Calculated properties

TaSi2 (tantalum disilicide) (P6222), As substituting for Si at the (0001) stacking fault, with a shift of 1/6[2-1-10] by DFT (r2SCAN) → QTAIM charge of As in the site adjacent to the fault plane -0.83 e, nearest-neighbour distance of As at the site closest to the fault plane 2.613 Å, QTAIM charge of As at a site remote from the fault -0.84 e, distance between As and its closest neighboring atom, far from the fault 2.603 Å, defect relaxation volume away from the fault, in the bulk-like region 2.3 Å3
CuAu-I ordered InGaAs2 (P-4m2), vacancy of As next to a vacancy of In, In and Ga in alternate (001) planes (the real alloy is mostly random), charge 0, atom: As with 2 Ga at 2.44 to 2.46 Å and 1 In at 2.60 Å, 2.2 Å from the defect by DFT (r2SCAN) → ground-state Bader charge of As -0.53 e, Bader charge difference Δq of As (defective minus pristine crystal) 0.16 e